We ran RPBE//r2SCAN+rVV10 on the reaction Zr(acac)4* → Zr vacancy + Zr(acac)4(g) at a top Zr atom (originally bonded to 6 F; already out on the surface, 6.4 Å from its lattice site) on F-terminated m-ZrO$_{2}$(-111) (18.0 F nm⁻²) (reconstructed surface, 1.33 nm² cell) (remark: not checked against measurements; a state may be metastable; crowded by its periodic images; the surface has many rebuilt forms, and lower ones may exist; the surface is metastable, as it has a lower form) and found that its desorption energy of the etch product is -1.00 eV.